{"formula": "V_Ga point defect in a suspended GaS monolayer", "xc": "r2SCAN+rVV10 + spin-orbit coupling", "remark": "one charge is never the lowest in HSE06 (negative U); such values missed their lab check", "ε(+/0) − Ev [eV]": 0.52, "Ec − ε(+/0) [eV]": 2.28, "vacuum-aligned ε(+1/0) [eV]": -5.97, "ε(0/-) − Ev [eV]": 0.72, "Ec − ε(0/-) [eV]": 2.09, "vacuum-aligned ε(0/-1) [eV]": -5.77}
{"formula": "α-quartz silica", "sg": "P3221", "case": "O-site C, net spin 1 μB at charge -1 and 0 μB at charge -2", "xc": "HISS + one-dimensional multiphonon theory with HSE06 coupling", "remark": "one vibration describes it poorly; other routes probably dominate; the repulsion is overstated; such values missed their lab check badly, and real capture can be far faster", "σn(T = 300 K) for direct multiphonon capture of an electron at a defect of charge -1 [cm²]": 1.2e-21}
{"formula": "zirconium trialuminide (Al3Zr)", "sg": "I4/mmm", "case": "Al-site Mg, the 4d Al site, D023 structure", "xc": "RPBE + defect scattering theory", "remark": "not checked against measurements", "Δρ0,avg/c in the dilute limit [μΩ cm per at.%]": 2.53}
{"formula": "V_O defect in amorphous In-Ga-Zn oxide, In/Ga/Zn = 2/1/3", "case": "mean over sites", "xc": "HSE06", "remark": "a learned potential made the glass; not checked against measurements; the RPA puts such levels lower in energy; leaves out sites that trap nothing, so probably too deep for the whole film; some of its traps are shallow in r2SCAN, and may ionise in a larger cell", "Ec − ε(2+/0) [eV]": -0.27, "Ec − E(+2/0), both charge states taken after any downhill hop [eV]": -0.52, "ε(+2/0) below the CBM, with both charge states at the same site [eV]": -0.05}
{"formula": "copper dialuminide (CuAl2)", "sg": "I4/mcm", "case": "sodium impurity atoms dissolved, rich limits set by the pure elements or spontaneous vacancies, ignoring other compounds", "xc": "r²SCAN", "remark": "this method missed its lab check; this route is in doubt", "activation energy for Al-vacancy-mediated diffusion at equilibrium under Cu-rich conditions, referenced to the most stable site [eV]": 1.64, "Q (V_Al mechanism, equilibrium, Al-rich, from the most stable site) [eV]": 1.88}
{"formula": "bare Ru(0001)", "case": "reaction HfCl4 → HfCl3* + Cl* at a full inhibitor layer of acetic acid (bound by AcOH → C2H3O2* + ½ H2; 7.6 per nm²), less one molecule per cell,, 1.57 nm² cell", "xc": "r2SCAN+rVV10", "remark": "the inhibitors move aside, over an unknown barrier", "r‡(Hf–Cl) for the reacting atoms [Å]": 3.22, "r‡(Hf–Ru) for the reacting atoms [Å]": 3.83, "r‡(Cl–Ru) for the reacting atoms [Å]": 2.43}
{"formula": "O-site vacancy in 1:2 In:Zn amorphous oxide (cation atomic ratio)", "case": "mean over sites", "xc": "HSE06 (relaxed in HSE06)", "remark": "a learned potential made the glass; probably too shallow; leaves out levels buried in the valence band, so may be too shallow; some of its traps are shallow in r2SCAN, and may ionise in a larger cell", "EKS − E_CBM for the filled defect level, q = 0 [eV]": -1.08}
{"formula": "La on Hf's site in a stack of monoclinic HfO2(010) between Mo(110) electrodes with 5.6 more O per nm²", "case": "8.0 Å from the electrode's outer plane at interface 1, in the monoclinic HfO2, at a site bonded to 7 O, 9.4×10¹³ per cm²", "xc": "r²SCAN", "remark": "one site in one model; not checked against measurements", "defect formation energy at the Fermi energy of the electrode relative to double-hcp lanthanum and hcp hafnium [eV]": 1.19}
{"formula": "amorphous mixed oxide of indium, gallium and zinc in the atomic proportions 10:1:1", "case": "O atom (neighbours Ga at 1.90 Å (which has 4 O), In at 2.10 Å (5 O), In at 2.22 Å (5 O), In at 2.32 Å (6 O); 2.71 Å from the defect) at an O vacancy holding one H (charge +1; as H on metal; the missing O was bonded to 3 In; nearest metals In at 2.1 Å, In at 2.3 Å, In at 2.4 Å, In at 2.9 Å and Zn at 3.2 Å)", "xc": "r²SCAN", "remark": "such values missed their lab check; a learned potential made the glass", "C_Q(¹⁷O) [MHz]": 3.43, "EFG asymmetry parameter η": 0.11}
{"formula": "amorphous mixed oxide of indium, gallium and zinc in the atomic proportions 3:2:1", "case": "In atom (neighbours O at 2.01, 2.14, 2.20 and 2.22 Å; H at 1.85 Å; nearest metal Ga at 2.86 Å; 1.85 Å from the defect) at an O vacancy holding one H (charge +1; as H on metal; the missing O was bonded to 3 In and 1 Ga; nearest metals In at 1.9 Å, In at 2.2 Å, In at 2.6 Å, Ga at 2.7 Å and In at 3.8 Å)", "xc": "HSE06 ΔSCF on r2SCAN geometries", "remark": "not checked against measurements; a learned potential made the glass; without the cell's charged background, about 0.2 eV higher per unit of positive charge", "In 3d binding energy relative to the average for indium in the defect-free film [eV]": 0.13}
{"formula": "amorphous In-Ga oxide (In:Ga = 3:1)", "case": "In atom (neighbours O at 2.04, 2.13, 2.13, 2.16 and 2.20 Å; nearest metal Ga at 3.20 Å; 3.71 Å from the defect) at interstitial H (charge +1; as a hydroxyl; nearest metals In at 2.6 Å, In at 2.7 Å, In at 2.8 Å, Ga at 2.9 Å and In at 3.5 Å)", "xc": "LAK on r2SCAN geometries", "remark": "such values missed their lab check, which had only other elements; a learned potential made the glass", "¹¹⁵In quadrupole coupling C_Q (eQV_zz/h) [MHz]": 54, "EFG asymmetry parameter η": 0.69}
{"formula": "cluster of 3 Cu atoms on a MoTe2 monolayer", "case": "unreacted with the surface", "xc": "r2SCAN+rVV10", "remark": "this method missed its lab check", "energy of the heaped or upright form less the flat-lying form [eV]": -0.23}
{"formula": "zinc-blende silicon carbide", "case": "C-site Ta", "xc": "r²SCAN", "remark": "the spin is unsure", "number of singly occupied orbitals in the +3 charge state": 0.0, "number of singly occupied orbitals in the +2 charge state": 1, "number of singly occupied orbitals in the +1 charge state": 0.0, "m_loc(Ta), q = +2, PAW-sphere projection [Bohr magnetons]": 0.33}
{"formula": "IGZO (InGaZnO4)", "sg": "P2/m", "case": "O self-interstitial, Ga and Zn ordered in rows, charge +1, spin 1/2, about Cs symmetry, nucleus: O with 1 Zn at 2.00 Å and 3 In at 2.15 to 2.18 Å, 3.8 Å from the atom with the most spin, mean of 2 alike", "xc": "HSE06", "remark": "the state is in doubt", "smallest-magnitude principal value of the ¹⁷O hyperfine tensor [MHz]": -0.36, "principal component of A(¹⁷O) with the second-largest magnitude [MHz]": -0.45, "principal component of A(¹⁷O) with the largest absolute value [MHz]": -14.3, "A_iso^core(¹⁷O) [MHz]": 3.81}
{"formula": "surface monovacancy on fcc Al(110)", "case": "ideal cut", "xc": "RPBE", "remark": "the same calculation in r2SCAN missed its lab check on pure metals' adatoms; this ideal face wouldn't be stable in equilibrium", "migration energy along [-110] [eV]": 0.50, "migration energy perpendicular to [-110] [eV]": 0.50}
{"formula": "beta-silicon nitride", "case": "defect pair of Si-site B and Si-site B, charge -1, spin 1/2, about Cs symmetry, nucleus: N with 2 B at 1.71 to 1.73 Å and 1 Si at 1.81 Å, with the most spin", "xc": "r2SCAN on HSE06 geometries", "remark": "in a test radical the isotropic part was over 25% off the all-electron value", "¹⁴N isotropic hyperfine coupling constant [MHz]": 60.4, "dipolar hyperfine coupling T of ¹⁴N (A∥ = A_iso + 2T) [MHz]": 39.1}
{"formula": "the reaction OCHC(O)O* → CHC(O)O* + O* on Cu(111)", "xc": "harmonic transition-state theory on r2SCAN+rVV10//rev-vdW-DF2", "remark": "the same calculation in rev-vdW-DF2 missed its lab check on barriers", "log10 of the forward rate constant in s⁻¹ at 200 °C": -5.0, "log10 of the forward rate constant in s⁻¹ at 300 °C": -2.1, "log10 of the forward rate constant in s⁻¹ at 400 °C": 0.0, "log10 of the reverse rate coefficient in s⁻¹ per surface site at 300 °C, for unit coverages of the reacting species": 3.5}
{"formula": "hydrogen interstitial close to the amorphous HfO2/amorphous InGa3Zn2O8 interface", "case": "1.9 Å into the amorphous InGa3Zn2O8 from interface 2, bonded to 1 O at charge +1, bonded to 1 In at charge -1, Fermi level at the VBM of amorphous InGa3Zn2O8, against H2 molecules", "xc": "HSE06", "remark": "one site in one model; not checked against measurements", "E_f (q = -1) [eV]": 4.09}
{"formula": "Al0.67Sc0.33N (wurtzite), Lu content 12.5% of cation sites", "case": "stress-free, one quasi-random Al26Sc16Lu6N48 cell, single domain", "xc": "PBEsol", "remark": "the same calculation in r2SCAN+rVV10 missed its lab check", "d33 [pm/V]": 57.6, "d31 [pm/V]": -20.3, "d15 [pm/V]": -1.9, "substrate-clamped piezoelectric response d33,f along c [pm/V]": 21.52}
{"formula": "amorphous In-Ga-O with In:Ga = 1:1", "case": "O atom (bonded to 1 In and 2 Ga at 1.85 to 2.19 Å), defect-free, quenched sample 1", "xc": "LAK on r2SCAN geometries", "remark": "such values missed their lab check; a learned potential made the glass", "C_Q(¹⁷O) [MHz]": 5.58}
{"formula": "an isolated pair of neutral B and K atoms", "case": "lowest electronic state found, positive if the K end is positive", "xc": "scalar-relativistic r2SCAN", "μ(R = 2.2 Å) [D]": 7.59}
{"formula": "diffusion of the O self-interstitial along the (10-14) twin boundary in corundum Al2O3", "case": "charge -2", "xc": "r²SCAN", "remark": "not checked against measurements; no finite-size charge correction; the two grains differ in potential", "migration energy along [-12-10] [eV]": 1.59, "migration energy along [-2021] [eV]": 1.26, "migration barrier along the easiest direction, referenced to bulk [eV]": 0.74}
{"formula": "CH3NH2(ads) → CH3NH(ads) + H(ads) on CoSi2(110) with mixed Co/Si termination", "xc": "r2SCAN+rVV10//rev-vdW-DF2", "remark": "not checked against measurements", "energy of reaction with all species adsorbed separately [eV]": -0.50}
{"formula": "gold (Au)", "sg": "Fm-3m", "case": "intrinsic-type stacking fault on the (111) plane, under 2% compressive biaxial strain in the plane", "xc": "LDA on r2SCAN geometries", "remark": "not checked against measurements", "fault energy per unit area [mJ/m²]": 2.7}
{"formula": "niobium (Nb)", "sg": "Im-3m", "case": "in shear on (112) along [-1-11], other stresses relaxed", "xc": "PBEsol", "remark": "not checked against measurements", "engineering shear strain γ at the ideal shear strength [%]": 21}
{"formula": "Ca5Si3", "sg": "I4/mcm", "case": "r2SCAN structure", "xc": "r2SCAN + Boltzmann transport with a constant mean free path", "remark": "not checked against measurements; the structure isn't fully relaxed", "three-axis average of the transverse orbital MR at a field-mean free path product of 100 T nm [%]": 2.6, "three-axis average of the transverse orbital MR at a field-mean free path product of 1000 T nm [%]": 110, "three-axis-averaged longitudinal orbital magnetoresistance at Bλ = 100 T·nm [%]": 0.62, "three-axis-averaged longitudinal orbital magnetoresistance at Bλ = 1000 T·nm [%]": 7.2}
{"formula": "•Si≡C3 center with H added close to the interface of SiO2 with (11-20)-oriented 4H-SiC", "case": "0.8 Å into the 4H-SiC from interface 1", "xc": "HSE06", "remark": "one site in one model", "integrated spin density in charge state 0 [Bohr magnetons]": 0.00}
{"formula": "SiGe", "sg": "F-43m", "case": "knocked-on germanium atom, bonded to 4 Si, 144-atom cell at 0 K, kicked along [0.75 0.4 1], 54° from pointing at a bonded neighbour, on a line that passes 1.3 Å from the Ge atom 3.7 Å ahead, one trajectory after a recoil of 24.8 eV", "xc": "r2SCAN molecular dynamics", "kinetic energy of the primary knock-on atom at 5.48 fs [eV]": 23.87, "kinetic energy of the primary knock-on atom at 8.32 fs [eV]": 22.95, "kinetic energy of the primary knock-on atom at 12.69 fs [eV]": 21.50, "kinetic energy of the primary knock-on atom at 18.74 fs [eV]": 19.88, "kinetic energy of the primary knock-on atom at 26.64 fs [eV]": 17.55, "kinetic energy of the primary knock-on atom at 39.08 fs [eV]": 11.89}
{"formula": "adsorbate-free Cu(111) against model SiOCH (methylated a-SiO2, 2.8 Si-bound CH3 and 1.4 OH per square nanometre)", "case": "initial uptake of RuO4 after the inhibitor hexafluoroacetylacetone (enol) (100 Pa; a layer with a one-molecule gap in each cell wherever it stays), precursor at 10 Pa", "xc": "transition-state theory on r2SCAN+rVV10 (no better than guessing on published processes)", "remark": "this method missed its lab check on sticking probabilities; first steps on ideal surfaces, not a film's selectivity; one patch of a glass that a learned potential made; the slab may have a lower form; this approach missed its lab check on selectivity; uptake on Cu(111) may be too high; uptake on SiOCH may be too low", "log10 of the relative uptake rate on Cu(111) versus SiOCH at 150 °C": 13.2, "log10 of the relative uptake rate on Cu(111) versus SiOCH at 250 °C": 11.5, "log10 of the relative uptake rate on Cu(111) versus SiOCH at 350 °C": 10.2}
{"formula": "gas-phase dissociative electron attachment e⁻ + GeCl3(dmae) → GeCl2(dmae)⁻ (rearranged) + Cl", "case": "dmae: 2-dimethylaminoethoxo", "xc": "B2GP-PLYP-D3(BJ)//ωB97X-D3(BJ)", "remark": "not checked against measurements", "thermodynamic energy threshold E_thr at 0 K [eV]": 0.59}
{"formula": "diamond cubic silicon", "case": "defect pair of B at a substitutional site and Au at a substitutional site, charge 0, spin 1, about C1 symmetry, nucleus: Si with 4 Si at 2.35 to 2.39 Å, 3.6 Å from the atom with the most spin, mean of 2 alike", "xc": "HSE06", "remark": "the ground state is unsure; the isotropic part lacks core polarization", "eigenvalue of A(²⁹Si) closest to zero [MHz]": -17.5, "²⁹Si hyperfine parameter A2 (principal values ordered by magnitude) [MHz]": -17.8, "silicon-29 hyperfine interaction along the principal axis of strongest coupling [MHz]": -27.8}
{"formula": "bare RuAl(110)", "case": "Cl atom (bonded to W, and to Ru of the surface; one of 2 alike) of intact adsorbed WCl6, coverage 1.00 per nm²", "xc": "r2SCAN on r2SCAN+rVV10 geometries", "remark": "at best metastable, as a reacted form is lower", "ground-state QTAIM charge of Cl [e]": -0.53, "Bader charge on Cl in the core-hole state, including the charge of the hole [e]": -0.05, "gain in QTAIM electron population of the adsorbate due to the core hole (exaggerates the charge transfer)": 0.73}